First-principles data

Formula, System, Method, Remark, Result
cyclo[C(CH2CH3)(SiI2)CHCHCHCH]* decomposition to adsorbed ethylcyclopentadienyl and SiI2* over Co/Si-terminated CoSi2(110), -, r2SCAN+rVV10//rev-vdW-DF2, not checked against measurements; an adsorbate has partly split, reaction energy with each species adsorbed separately 0.09 eV
reaction Rh(EtCp)(cod)* + O* → Rh(cod)* + cyclo[C(CH2CH3)CH(O)CHCHCH]* on Rh(100), "cod: 1,5-cyclooctadiene", r2SCAN+rVV10//rev-vdW-DF2, "this method puts whole depositions too far uphill; an adsorbed state has a lower form, perhaps behind a barrier", reaction energy with each species adsorbed separately -1.95 eV
the reaction Rh(PF3)* → Rh* + PF3* on Al/Rh-terminated RhAl(110) precovered with 11.9 Al per nm², 1.01 nm² cell, optB88-vdW//rev-vdW-DF2, this method puts whole depositions too far uphill, reaction energy with each species adsorbed separately 0.44 eV
"SiH2Cl2* → SiHCl2* + H* on O-precovered, Si-terminated tetragonal WSi2(112) (12.9 O/nm²)", 1.24 nm² surface supercell, RPBE//rev-vdW-DF2, not checked against measurements; the surface itself rearranges; may include a further rebuilding of the surface, reaction energy with each species adsorbed separately -0.04 eV
the reaction CH2CHC* → CHCHC* + H* on Al/Cu-terminated η2-CuAl(001) (axes b < c < a), -, rev-vdW-DF2, not checked against measurements, reaction energy with each species adsorbed separately 0.56 eV
surface reaction Si3H8(ads) + F(ads) → SiH3SiH2SiH2(ads) + HF(ads) on Si/Ti-terminated Ti5Si3(0001), -, rev-vdW-DF2, not checked against measurements; the program warned about an electronic state; an adsorbate has partly split, reaction energy with each species adsorbed separately 1.43 eV
"NiCl2* + H* -> NiCl* + HCl* on Al/Ni-terminated NiAl(110), H precoverage 12.8 per nm²", 0.94 nm² surface supercell, rev-vdW-DF2, "this method puts whole depositions too far uphill; the layer rearranges into a higher form than its reference, and a lower one may exist", reaction energy with each species adsorbed separately 0.75 eV
ligand release Al(CH3CH(CH2)CH3)(CH3)* → Al(CH3)* + CH3CH(CH2)CH3* on the Al-terminated D023 ZrAl3(110) slab, -, rev-vdW-DF2, this method puts whole depositions too far uphill, reaction energy with each species adsorbed separately -0.14 eV
vitreous La2Si2O7, "reaction Si-O + H2S → Si-SH + H-O of one molecule with one Si-O bond, at one typical bond", PBE0-D3(BJ) on r2SCAN+rVV10 geometries, the same calculation in r2SCAN+rVV10 missed its lab check on reaction energies; a learned potential made the glass; the search is unsure in glasses with a metal; many such bonds gave no path, "energy of reaction from the separated gas molecule and glass, negative when energetically favored 1.40 eV"
"hydroxylated bixbyite In2O3(111), with 3.4 bridging OH per nm²", "reaction O-H* + ZrCl4 → O-ZrCl3* + HCl (first ligand exchange), 1.78 nm² surface cell", rev-vdW-DF2//r2SCAN+rVV10, not checked against measurements, "final-state energy with the by-product desorbed, referenced to the isolated reactants -0.41 eV; final-state energy with the by-product desorbed, referenced to the isolated reactants (best site found) -0.98 eV"
elementary step *AlH(N(CH3)3) → *AlH + *N(CH3)3 on the Al termination of Ni2Al3(10-11), -, rev-vdW-DF2, this method puts whole depositions too far uphill, reaction energy with each species adsorbed separately -0.15 eV
dissociation of adsorbed SiH2I2 into SiHI2* and H* on Ni-terminated δ-Ni2Si(100) (lattice parameters b < a < c) bearing 5.7 Cl atoms per nm², 1.05 nm² surface supercell, optB88-vdW//rev-vdW-DF2, not checked against measurements; an adsorbed state may be short-lived; it may split as it lands, reaction energy with each species adsorbed separately -0.47 eV
non-crystalline SiO2 with 1 mol of OH per 6 mol of Si (simulation cell Si36O75H6), "reaction Si-OH + H2S → Si-SH + H2O of one molecule with one Si-OH bond, attack on the Si of one SiO4 unit, at a 1.62 Å bond selected for a low-lying product, leaving O attached to 1 H and 1 Si at an angle of 118°", rev-vdW-DF2 on r2SCAN+rVV10 geometries, the same calculation in r2SCAN+rVV10 missed its lab check on reaction energies; the glass is a bond-switching model, "ΔEr (free gas + empty glass → reacted glass + free gaseous byproduct, < 0 if favorable) 0.45 eV"
"hydroxylated (101) surface of α-cristobalite SiO2, 4.9 OH nm⁻², all single silanols", "reaction O-Ta(NMe2)4* + O → O-Ta(NMe2)3(NMeCH2)* + OH (hydrogen abstraction by a radical; following O-H* + Ta(NMe2)5 → O-Ta(NMe2)4* + HNMe2; the grafted Ta is bonded to one O of the surface), surface cell area 1.63 nm²", HSE06-D3(BJ)//r2SCAN+rVV10, not checked against measurements; other bonds change too, energy change on going from the separated reactants to the separated products -0.87 eV
"SiH3Cl* → SiH2Cl* + H* on Br-precovered, Si-terminated tetragonal MoSi2(112) (6.5 Br/nm²)", 1.24 nm² surface supercell, RPBE//rev-vdW-DF2, "not checked against measurements; the surface itself rearranges; the layer rearranges into a higher form than its reference, and a lower one may exist; the layer has a lower arrangement that the search missed", reaction energy with each species adsorbed separately 0.75 eV
the reaction Si3H8* → SiH3SiHSiH3* + H* on Ru/Si-terminated CsCl-type RuSi(110) precovered with 2.1 tmm per nm², "0.97 nm² cell, tmm: trimethylenemethane", rev-vdW-DF2, "not checked against measurements; an adsorbate has partly split; it may split as it lands; the surface itself rearranges; a bond is so stretched that an adsorbate may be little more than its pieces; the layer rearranges into a higher form than its reference, and a lower one may exist", reaction energy with each species adsorbed separately 0.51 eV
vitreous GeS2, "reaction S-S + H2 → S-H + H-S of one molecule with one S-S bond, lowest of all such bonds tested", r2SCAN on r2SCAN+rVV10 geometries, the same calculation in r2SCAN+rVV10 missed its lab check on reaction energies; a learned potential made the glass, "energy of reaction from the separated gas molecule and glass, negative when energetically favored -1.12 eV"
N2H4* + Cl* → NH2NH* + HCl* on Mo(110) (5.3 Cl/nm² precoverage), 1.12 nm² surface supercell, rev-vdW-DF2, "not checked against measurements; the layer rearranges into a higher form than its reference, and a lower one may exist; an adsorbed state may be short-lived", reaction energy with each species adsorbed separately 0.99 eV
reaction CH2CCH2* + O* → CH2CCH* + OH* on the Pt(111) surface, -, RPBE//rev-vdW-DF2, not checked against measurements, reaction energy with each species adsorbed separately 0.00 eV
"β-Si3N4(10-10) (NH2: 4.5 nm⁻², NH: 4.5 nm⁻²)", "etch step (*N)3Si(NH2) + HCl(g) → (*N)2SiCl(NH2) + *NH (HCl breaking the Si-N back bond), 1.32 nm² supercell", r2SCAN+rVV10, not checked against measurements, "reaction energy ΔEr (product relative to isolated reactants) 0.46 eV; ΔE_rxn (separated reactants → product, best site found) 0.34 eV"
unpassivated Ti(0001) surface, "reaction Ti(NMe2)4 → Ti(NMe2)3* + NMe2* (dissociative adsorption), surface cell area 1.19 nm²", rev-vdW-DF2//r2SCAN+rVV10, not checked against measurements; its electronic state is in doubt; r2SCAN+rVV10's magnetism here may be an artefact, "ΔE_rxn from the separated reactants to the product -2.74 eV; reaction energy ΔE, separated reactants → product, at the most favorable site found -3.09 eV"
F-terminated Ge(100)-(2×1) (one F per dimer atom), "etch step (*Ge)2GeF2 + H(g) → (*Ge)GeHF2 + *Ge• (H• breaking the Ge-Ge back bond; once the site has reacted with 1 F2), 1.28 nm² supercell", rev-vdW-DF2//r2SCAN+rVV10, not checked against measurements, "reaction energy ΔEr (product relative to isolated reactants) -1.48 eV; ΔE_rxn (separated reactants → product, best site found) -1.58 eV"
SiBrCl2_ad → SiCl2_ad + Br_ad on the (010) facet of ScSi terminated by both Sc and Si (axis lengths c < a < b), -, rev-vdW-DF2, not checked against measurements, reaction energy with each species adsorbed separately -1.26 eV
CH2CH* → C2H2* + H* on Al/Cu-terminated θ-CuAl2(101), -, RPBE//rev-vdW-DF2, not checked against measurements, reaction energy with each species adsorbed separately 0.27 eV